Simulation summary

hybrid DFT (HSE06) run on CaLa2HfO6 (space group R3, #146), vanadium replacing Hf, 1 out of 4 finished: theoretical largest spacing between adjacent energy levels near the Fermi level = 2.935 eV, theoretical energy gap between occupied and unoccupied states = 2.935 eV, total spin moment m_s of the cell = 1 μB, maximum spin magnetic moment on a single atom = 0.841 μB